## hydroxylated (101) face of α-cristobalite SiO2 with 4.9 OH nm⁻² present as single silanols, band of the O-H stretch of OH bonded to Si (one mode per cell) at the reacting site after the step O-SiMe3* + SiH2Cl2 → O-SiH2Cl* + SiMe3Cl (earlier: SiMe3(NMe2) binds at O-H and loses NMe2 as HNMe2), cell area 1.6 nm²
rev-vdW-DF2 results
remark: such values missed their lab check in r2SCAN+rVV10; the product may have lower forms
ν̃_harm: 3705 1/cm